First-principles data

tetragonal Ru2CoPtNi2Al6 (space group I4mm, No. 107); PBEsol; formation energy from the elements: -0.72 eV/atom
cubic Sr2AuP (space group Fm-3m, No. 225); BLYP; formation energy from the elements: -1.10 eV/atom
orthorhombic B2NP (space group Pmn21, No. 31); PET-OMAD-S (machine-learned potential); formation energy from the elements: -0.43 eV/atom
hexagonal ZrCuSn (space group P63mc, No. 186); PBEsol; formation energy from the elements: -0.45 eV/atom
monoclinic Be2Cd3SeS4 (space group Cm, No. 8); PBEsol; formation energy from the elements: -0.73 eV/atom
rhombohedral SrMgTl2Cl6 (space group R-3, No. 148); r2SCAN+rVV10+SOC; formation energy from the elements: -1.97 eV/atom
orthorhombic Ti3As4 (space group Pnma, No. 62); PET-OMat-S (machine-learned potential); formation energy from the elements: -0.63 eV/atom
tetragonal NaAgCdPbO4 (space group I-4, No. 82); LDA; formation energy from the elements: -1.03 eV/atom
cubic NaLaOsH6 (space group F-43m, No. 216); PBEsol+D3(BJ); formation energy from the elements: -0.54 eV/atom
tetragonal TiTaW2Mo4 (space group P4/mmm, No. 123); PET-MAD-S 1.6 (machine-learned potential); formation energy from the elements: -0.15 eV/atom
Cu4As (space group I4/m); LDA; formation energy from the elements: 0.07 eV/atom
monoclinic Ge2N2O (space group Cc, No. 9); r2SCAN+D3(BJ)-ATM; formation energy from the elements: -0.65 eV/atom